Simulation summary

compound, space group, functional, remark, result
orthorhombic TiW, Pmmn, DFT-PBEsol, -, DOS near EF (about ±0.2 eV) 1.275 states/eV per atom
orthorhombic ZrNbCN, Pmm2, DFT-PBE, -, DOS near EF (about ±0.2 eV) 0.778 states/eV per atom; average band velocity magnitude at EF 2.966 10⁵ m/s
tetragonal Sr2TiNbSe6, P4/mmm, WC, doubtful, DOS near EF (about ±0.2 eV) 0.400 states/eV per atom
tetragonal PbCuTiO4, I4mm, LDA+U, -, DOS near EF (about ±0.2 eV) 0.114 states/eV per atom